Computed values

When orthorhombic barium aluminum silicide BaAl2Si2 (space group Pnma) (r2SCAN structure, axes b < a < c) is calculated with LAK (remark: its Fermi surface is small, so slight doping could change this greatly), the average Fermi velocity is 3.03 ×10⁵ m/s.
When orthorhombic rhodium silicide Rh2Si (space group Pnma) is calculated with r²SCAN (remark: not checked against measurements), the Fermi surface area (both spin channels included) is 21.9 Å⁻², the average Fermi velocity is 2.83 ×10⁵ m/s and the N(E_F) is 0.768 states/(eV atom).
We ran transition-state theory on r2SCAN+rVV10 on TiCl4 adsorbed on a full inhibitor layer of aniline (bound by aniline → C6H6N* + ½ H2; 4.5 per nm²) on bare TiN(100) surface (1.78 nm² cell, gas at 10 Pa) (remark: not checked against measurements; its electronic state is in doubt; the adsorbed precursor has a lower state, perhaps behind a barrier; with estimated vibrations) and found that its log10 of the equilibrium fractional coverage of the molecular (non-dissociated) precursor state at 250 °C, ignoring its reactions is -8.9.
When NO adsorbed on Si0.5Ge0.5(100)-(2×1), with one H on each dimer atom (coverage 0.82 per nm², reacted: its N on 1 Ge and 1 Si, inserted into a surface bond, and in the surface 1 Ge-Si bond opened) is calculated with rev-vdW-DF2//r2SCAN+rVV10 (remark: not checked against measurements; one random arrangement of the alloy; other products may be lower), the reactive adsorption energy from the gas (negative if exothermic) is -1.07 eV.
We ran r2SCAN+rVV10 on zinc blende Al0.67Sc0.33N with Be on 6.25% of the cation sites and compensating vacancies on 2.08% of the N sites (stress-free, one quasi-random Al29Sc16Be3N47 cell) and found that its effective coordination of N atoms is 3.7 and its mean bond distance of N to its bonded neighbours is 1.929 Å.
When a Si atom (bonded to 4 Si at 2.34 to 2.37 Å; 3.9 Å from the defect's centre; 8.8 Å into the Si from the interface) at a Si vacancy (charge 0; 8.8 Å into the Si from the interface) in a stack of (001)Si/SiO2 structure (model no. 3) is calculated with PBEsol ΔSCF on HSE06 geometries (remark: atoms' shifts narrowly missed their lab check; one small model of the interface; the frozen core made Si's shifts 12% too large in test molecules), the E_B(Si 2p, with defect) − E_B(Si 2p, same atom without defect) is -0.11 eV, the initial-state contribution to the Si 2p core-level shift relative to the same atom without the defect is -0.05 eV and the final-state component of the Si 2p CLS vs. the same atom in the defect-free cell is -0.06 eV.
When the reaction Ru(tmm)(CO)3 → Ru(tmm)(CO)2* + CO (Ru(tmm)(CO)3 = tricarbonyl(trimethylenemethane)ruthenium) on a-SiO2 (4.1 OH/nm²) (1.45 nm² cell) is calculated with optB88-vdW//r2SCAN+rVV10 (remark: r2SCAN+rVV10 missed its lab check on barriers; one patch of a glass that a learned potential made; the adsorbed and transition states count from slightly different forms of the surface; the saddle may be that of another motion; the slab has a lower form), the E_TS − E_IS, with the adsorbed state as initial state (IS) is 1.77 eV.
When 2H-WS2 (P63/mmc) with Br on 6.25% of the S sites (2.3×10²¹ cm⁻³) (bulk layered crystal, periodic array of neutral dopants, at the undoped r2SCAN+rVV10 lattice, no spin-orbit coupling) is calculated with TASK on r2SCAN+rVV10 geometries (remark: not checked against measurements; its carriers are neither clearly free nor bound; the conduction band edge is ill-defined), the dopant-induced shift of the lowest CBM sublevel is -0.499 eV, the spectral weight of the lowest level formed by splitting of the conduction band edge E_c is 23 %, the doping-induced shift of the second-lowest level of the split conduction band edge is -0.224 eV, the spectral weight (split conduction band edge, 2nd-lowest level) is 28 %, the doping-induced shift of the third-lowest CBM sublevel is -0.087 eV and the spectral weight of the third-lowest level into which the conduction band edge splits is 30 %.
When an O atom (bonded to 3 Ga at 1.79 to 2.22 Å) in amorphous Ga-Zn oxide (Ga:Zn = 5:1) (defect-free, quenched sample 1) is calculated with LAK on r2SCAN geometries (remark: such values missed their lab check; a learned potential made the glass), the oxygen-17 quadrupolar coupling C_Q is -5.06 MHz.
We ran r2SCAN+rVV10 on the etch step (*Si)SnF3 + *Si-F → *Si + *Si + SnF4(g) (SnF4 leaving, with a neighbour's F; once the site has reacted with 2 F2; Sn in place of the reacting Si atom) on Si(100)-(2×1):F with one F per dimer atom (1.18 nm² cell) (remark: its k-points omit Γ, so the gap may be too wide; may include the relief of strain in an etched pit) and found that its slab HOMO energy vs. vacuum after reaction, with any gas-phase product removed is -6.70 eV and its slab LUMO energy vs. vacuum after reaction, with any gas-phase product removed is -5.78 eV.
When H_i near the a-SiO2/a-InGaZnO4 interface (3.5 Å into the amorphous InGaZnO4 from interface 1, bonded to 1 O at charge +1, bonded to 1 Ga at charge -1, Fermi level at the VBM of amorphous InGaZnO4, against H2 molecules) is calculated with HISS (remark: one site in one model; its depth differs with its charge; not checked against measurements), the defect formation energy in charge state -1 is 4.61 eV.
When wurtzite-structure GaN containing 8.33 at.% calcium and 8.33 at.% zirconium relative to total cations ((0001) film at 0% biaxial strain, one quasi-random Ga40Ca4Zr4N48 cell) is calculated with r2SCAN+rVV10 (remark: not checked against measurements), the a-axis lattice constant is 3.266 Å and the cell parameter c is 5.227 Å.